First-principles data

formula	case	functional	remark	result
α-cristobalite SiO2(101) with 4.9 single silanols per nm²	etch step (*CH2)(*O)2SiF + HF(g) + H2O(g) → (*CH2)(*O)SiF2 + *OH + H2O(g) (HF breaking the Si-O back bond, with H2O as the proton's relay; CH2 in place of one of the site's O neighbours), 1.63 nm² cell	HSE06-D3(BJ)//r²SCAN+rVV10	-	computed energy gap Eg of the thin slab with its surface states prior to the reaction 7.75 eV; vacuum-aligned HOMO level of the starting slab -9.10 eV; E_LUMO − E_vac of the slab before reaction -1.35 eV; computed electronic gap of the thin slab model at the TS geometry, counting surface states 7.14 eV; computed electronic gap of the thin product slab (surface states included, no gas-phase products present) 7.50 eV; vacuum-referenced energy of the slab's highest occupied state after reaction and desorption of any volatile product -8.91 eV
Si(100)-(2×1):Cl with one Cl per dimer atom	etch step (*Si)2(*SiCl)SiCl + Br2(g) → (*Si)2SiBrCl + *SiBrCl (Br2 breaking the Si-Si dimer bond), simulation box with 1.18 nm² in-plane area	HSE06-D3(BJ)//r²SCAN+rVV10	its k-points omit Γ, so the gap may be too wide	computed energy gap Eg of the thin slab with its surface states prior to the reaction 1.95 eV; vacuum-aligned HOMO level of the starting slab -6.55 eV; E_LUMO − E_vac of the slab before reaction -4.60 eV
fluorinated monoclinic ZrO2(-111), with 18.0 F per nm²	etch step *ZrF4 + HF(g) → *ZrF4-F + H (on 1 O) (HF splitting its H-F bond), at a site with one Zr that starts bonded to O at 1.97, O at 1.99, O at 2.24, F at 2.02, F at 2.07, F at 2.16 and F at 2.36 Å, 1.33 nm² cell	r²SCAN+rVV10	the product is barely a minimum; the surface is metastable, as it has a lower form	computed HOMO–LUMO gap of the thin slab with the reaction products adsorbed, including surface states 4.61 eV
Si0.5Ge0.5(100) with each Si–Ge dimer capped by OH at Si and H at Ge, alternating sides along the row	etch step (*Ge)2(*GeH)Si(OH) + HBr(g) → (*Ge)2(*GeH)SiBr + H2O(g) (HBr replacing OH), reacting Si: initial d(Si-O) = 1.66 Å, d(Si-Ge) = 2.39, 2.39, 2.46 Å, 1.66 Å bond broken, 1.22 nm² supercell	HSE06-D3(BJ)//r²SCAN+rVV10	its k-points omit Γ, so the gap may be too wide; one random arrangement of the alloy	computed energy gap Eg of the thin slab with its surface states prior to the reaction 1.89 eV; vacuum-aligned HOMO level of the starting slab -4.99 eV; E_LUMO − E_vac of the slab before reaction -3.10 eV; computed electronic gap of the thin slab model at the TS geometry, counting surface states 1.89 eV; computed electronic gap of the thin product slab (surface states included, no gas-phase products present) 1.91 eV; vacuum-referenced energy of the slab's highest occupied state after reaction and desorption of any volatile product -5.17 eV